First-principles data

formula; space group; case; theory; remark; result
UAlGe2; P4/mmm, #123; gap: HSE06, wavelength: 248, period: 100, width: 30, height: 150; Meep, on r2SCAN; -; "248 nm extinction ratio as a wire-grid polarizer 32.7 dB; pass-axis transmittance of the wire grid at 248 nm 47 %"
LiLa2RuO6; P21/c, #14; gap: own, wavelength: 365, period: 100, width: 30, height: 150; r2SCAN, with independent particles; -; "n_film(365 nm) 2.27; film extinction coefficient at 365 nm 0.79"
LiHoSe2; R-3m, #166; -; hybrid DFT (HSE06); 4f levels left out; "calculated direct band gap 3.66 eV; calculated SOC-corrected band gap 2.26 eV"
BaCdF4; C2/c, #15; -; r2SCAN+rVV10; -; net magnetization 0.00 μB per atom
Fe8Si(310); C2/m, #12; -; DFT (r2SCAN); -; specific surface energy 2.54 J/m^2
LaAg4Ga2; Cmmm; -; Meep, on r2SCAN; -; "193 nm extinction ratio as a wire-grid polarizer 9.8 dB; pass-axis transmittance of the wire grid at 193 nm 25 %"
La2Zn17; R-3m, #166; -; linear response in r2SCAN; -; EPC constant λ (r2SCAN, SOC-corrected where applicable) 0.27
AgIn3P2Te2; P-4m2, #115; -; hybrid DFT (HSE06); -; formation energy -0.35 eV/atom